{"formula": "Ti10Ga3As3", "sg": "No. 189", "xc": "r²SCAN", "bulk modulus B [GPa]": 137}
{"formula": "Mg2SCl2", "sg": "No. 164", "xc": "r2SCAN+rVV10", "bulk modulus B [GPa]": 33}
{"formula": "ThGa2", "sg": "No. 191", "xc": "r²SCAN", "bulk modulus B [GPa]": 101}
{"formula": "Ba4Ni2Zn", "sg": "No. 164", "xc": "GGA-PBEsol", "bulk modulus B [GPa]": 18}
{"formula": "Ho5S7", "sg": "No. 12", "xc": "r²SCAN", "bulk modulus B [GPa]": 86}
{"formula": "RbCr3O8", "sg": "No. 12", "xc": "r2SCAN+rVV10", "bulk modulus B [GPa]": 35}
{"formula": "AlGeTe3", "sg": "No. 162", "xc": "r2SCAN+D4", "bulk modulus B [GPa]": 27}
{"formula": "ThZrC2", "sg": "No. 166", "xc": "r²SCAN", "bulk modulus B [GPa]": 177}